{"compound": "RhBO3", "space_group": "R-3c", "system": "temperature: 500", "method": "Boltzmann equation in r2SCAN", "isotropic average of the lattice thermal conductivity tensor at 500 K (Boltzmann transport, r2SCAN meta-GGA) [W/mK]": 33.67, "lowest directional κ_L at 500 K (r2SCAN, phonon BTE) [W/mK]": 31.09, "lattice thermal conductivity anisotropy ratio κ_max/κ_min at 500 K (BTE, r2SCAN)": 1.12, "mean ratio of phonon line width to phonon frequency at 500 K (DFT-BTE, r2SCAN) [%]": 1.10, "ratio of coherence conductivity κ_c to total lattice thermal conductivity κ_L at 500 K (BTE with the r2SCAN functional) [%]": 1.00}